DFT (PBEsol) predicts that substitutional Ge on the Al site in sodium aluminum hexafluoride (Na3AlF6) (P21/c) (1 in 4) (remark: doubtful: two programs disagree under PBEsol) has an energy of substitution of 6.4 eV.